[LAK on r2SCAN geometries] non-crystalline Ga2O3, Ga atom (neighbours O at 1.83, 1.85, 1.90, 1.99 and 2.08 Å; nearest metal Ga at 2.69 Å; 4.86 Å from the defect) at an O vacancy holding one H (charge 0; as H on metal; the missing O was bonded to 3 Ga; nearest metals Ga at 1.9 Å, Ga at 2.1 Å, Ga at 2.1 Å, Ga at 3.1 Å and Ga at 3.6 Å) (remark: a learned potential made the glass; this form is never the stable one in HSE06): atomic s spin population ρs in the PAW sphere = 0.006 electrons, on-site p spin magnetisation within the PAW radius = 0.005 electrons, spin-up minus spin-down d occupation in the atom's PAW sphere = 0.001 electrons
[DFT (r2SCAN)] InGaZnO4 (amorphous, low density, 4.75 g/cm³), In atom (neighbours O at 2.12, 2.13, 2.18 and 2.32 Å; nearest metal Ga at 2.97 Å; 1.69 Å from the defect) with the most spin in its sphere at an O vacancy with one H 3.1 Å away (charge 0; as H on metal; the missing O was bonded to 1 In, 1 Ga and 1 Zn; the metals nearest to the vacant site are In at 1.7 Å, Zn at 2.2 Å, Zn at 3.2 Å, In at 3.4 Å and Ga at 3.4 Å) (remark: a learned potential made the glass; this form is never the stable one in HSE06): atomic s spin population ρs in the PAW sphere = 0.176 electrons, on-site p spin magnetisation within the PAW radius = 0.097 electrons, spin-up minus spin-down d occupation in the atom's PAW sphere = -0.001 electrons
[DFT (r2SCAN)] a-In–Ga–Zn–O with cation ratio In:Ga:Zn = 1:1:2, O atom (neighbours Zn at 2.04 Å (which has 5 O), Zn at 2.06 Å (4 O), In at 2.08 Å (4 O), In at 2.33 Å (6 O); 2.31 Å from the defect) at an O vacancy with one H 4.3 Å away (charge 0; as H on metal; the missing O was bonded to 2 In and 2 Zn; the metals nearest to the vacant site are Zn at 1.9 Å, In at 2.1 Å, Zn at 2.2 Å, Zn at 2.6 Å and Zn at 3.2 Å) (remark: a learned potential made the glass; it may ionize in a larger cell; this form is never the stable one in HSE06): atomic s spin population ρs in the PAW sphere = 0.004 electrons, on-site p spin magnetisation within the PAW radius = 0.051 electrons
[DFT (r2SCAN)] a-In-Zn-O (cation ratio In:Zn = 1:1), In atom (neighbours O at 2.07, 2.08, 2.12, 2.14 and 2.18 Å; nearest metal Zn at 3.00 Å; 4.43 Å from the defect) at an O vacancy holding one H (charge 0; as H on metal; the missing O was bonded to 2 In and 1 Zn; nearest metals Zn at 1.9 Å, In at 2.1 Å, In at 2.9 Å, In at 3.2 Å and In at 3.4 Å) (remark: a learned potential made the glass; it may ionize in a larger cell; this form is never the stable one in HSE06): atomic s spin population ρs in the PAW sphere = 0.004 electrons, on-site p spin magnetisation within the PAW radius = 0.003 electrons, spin-up minus spin-down d occupation in the atom's PAW sphere = 0.001 electrons
[LAK on r2SCAN geometries] a-Ga-Zn-O (cation ratio Ga:Zn = 2:1), Ga atom (neighbours O at 1.84, 1.89 and 2.14 Å; H at 1.80 Å; nearest metal Zn at 2.70 Å; 1.8 Å from the defect) with the most spin in its sphere at an O vacancy holding one H (charge 0; as H on metal; the missing O was bonded to 2 Ga and 1 Zn; nearest metals Ga at 1.8 Å, Zn at 2.0 Å, Ga at 2.4 Å, Ga at 2.6 Å and Zn at 3.2 Å) (remark: a learned potential made the glass; it may ionize in a larger cell; this form is never the stable one in HSE06): atomic s spin population ρs in the PAW sphere = 0.126 electrons, on-site p spin magnetisation within the PAW radius = 0.100 electrons, spin-up minus spin-down d occupation in the atom's PAW sphere = 0.005 electrons
[DFT (r2SCAN)] amorphous In-Ga oxide (In:Ga = 1:1), In atom (neighbours O at 2.11, 2.14, 2.19, 2.24, 2.27 and 2.40 Å; nearest metal Ga at 2.93 Å; 4.45 Å from the defect) at an O vacancy holding one H (charge 0; as H on metal; the missing O was bonded to 1 In and 2 Ga; nearest metals In at 2.1 Å, Ga at 2.1 Å, Ga at 2.2 Å, Ga at 3.1 Å and In at 3.4 Å) (remark: a learned potential made the glass; this form is never the stable one in HSE06): atomic s spin population ρs in the PAW sphere = 0.003 electrons, on-site p spin magnetisation within the PAW radius = 0.002 electrons, spin-up minus spin-down d occupation in the atom's PAW sphere = 0.000 electrons
[DFT (r2SCAN)] a-In–Ga–Zn–O with cation ratio In:Ga:Zn = 1:2:1, O atom (neighbours Ga at 1.89 Å (which has 4 O), In at 2.23 Å (4 O), In at 2.26 Å (5 O), In at 2.46 Å (5 O); 3.45 Å from the defect) at an O vacancy holding one H (charge 0; as H on metal; the missing O was bonded to 2 In and 1 Ga; nearest metals Ga at 2.0 Å, In at 2.1 Å, In at 2.2 Å, In at 3.2 Å and Zn at 3.3 Å) (remark: a learned potential made the glass; it may ionize in a larger cell; this form is never the stable one in HSE06): atomic s spin population ρs in the PAW sphere = 0.019 electrons, on-site p spin magnetisation within the PAW radius = 0.078 electrons
[LAK on r2SCAN geometries] a-In–Ga–Zn–O with cation ratio In:Ga:Zn = 2:3:1, In atom (neighbours O at 2.11, 2.22, 2.27 and 2.42 Å; nearest metal Zn at 3.22 Å; 2.07 Å from the defect) with the most spin in its sphere at an O vacancy holding one H (charge 0; as H on metal; the missing O was bonded to 1 In, 1 Ga and 1 Zn; nearest metals Ga at 1.9 Å, Zn at 2.0 Å, In at 2.1 Å, In at 3.2 Å and In at 3.2 Å) (remark: a learned potential made the glass; it may ionize in a larger cell; this form is never the stable one in HSE06): atomic s spin population ρs in the PAW sphere = 0.255 electrons, on-site p spin magnetisation within the PAW radius = 0.077 electrons, spin-up minus spin-down d occupation in the atom's PAW sphere = -0.007 electrons
[HSE06 on r2SCAN geometries] a-In–Ga–Zn–O with cation ratio In:Ga:Zn = 1:4:1, Ga atom (neighbours O at 1.82, 1.86 and 1.95 Å; nearest metal Zn at 2.62 Å; 3.17 Å from the defect) with the most spin in its sphere at an O vacancy holding one H (charge 0; as H on metal; the missing O was bonded to 1 In, 1 Ga and 1 Zn; nearest metals Zn at 2.3 Å, Ga at 2.4 Å, In at 2.6 Å, Ga at 2.9 Å and Zn at 3.1 Å) (remark: a learned potential made the glass; this form is never the stable one in HSE06): atomic s spin population ρs in the PAW sphere = 0.124 electrons, on-site p spin magnetisation within the PAW radius = 0.103 electrons, spin-up minus spin-down d occupation in the atom's PAW sphere = 0.012 electrons
[LAK on r2SCAN geometries] a-Ga-Zn-O (cation ratio Ga:Zn = 5:1), Ga atom (neighbours O at 1.81, 1.82, 1.84 and 1.92 Å; nearest metal Ga at 2.95 Å; 2.69 Å from the defect) at an O vacancy with two H 3.8 and 4.0 Å away (charge +1; as unbonded H and H on metal; the missing O was bonded to 3 Ga; the metals nearest to the vacant site are Ga at 1.7 Å, Ga at 2.1 Å, Ga at 2.5 Å, Ga at 3.0 Å and Ga at 3.4 Å) (remark: a learned potential made the glass; this form is never the stable one in HSE06): atomic s spin population ρs in the PAW sphere = -0.002 electrons, on-site p spin magnetisation within the PAW radius = -0.004 electrons, spin-up minus spin-down d occupation in the atom's PAW sphere = -0.001 electrons
[HSE06 on r2SCAN geometries] amorphous In-Ga-Zn oxide (In:Ga:Zn = 10:1:1), O atom (neighbours Ga at 1.90 Å (which has 4 O), Zn at 2.03 Å (5 O), In at 2.20 Å (3 O), In at 2.29 Å (5 O); 4.51 Å from the defect) at an O vacancy holding one H (charge 0; as H on metal; the missing O was bonded to 3 In and 1 Ga; nearest metals Ga at 1.8 Å, In at 2.3 Å, In at 2.5 Å, In at 2.8 Å and In at 3.5 Å) (remark: a learned potential made the glass; it may ionize in a larger cell; this form is never the stable one in HSE06): atomic s spin population ρs in the PAW sphere = 0.006 electrons, on-site p spin magnetisation within the PAW radius = 0.053 electrons
[DFT (r2SCAN)] a-Ga-Zn-O (cation ratio Ga:Zn = 1:1), Ga atom (neighbours O at 1.82, 1.93 and 1.95 Å; nearest metal Ga at 2.87 Å; 1.9 Å from the defect) with the most spin in its sphere at an O vacancy holding one H (charge 0; as H on metal; the missing O was bonded to 1 Ga and 3 Zn; nearest metals Zn at 1.8 Å, Zn at 1.9 Å, Ga at 1.9 Å, Ga at 2.9 Å and Zn at 3.0 Å) (remark: a learned potential made the glass; it may ionize in a larger cell; this form is never the stable one in HSE06): atomic s spin population ρs in the PAW sphere = 0.184 electrons, on-site p spin magnetisation within the PAW radius = 0.111 electrons, spin-up minus spin-down d occupation in the atom's PAW sphere = 0.001 electrons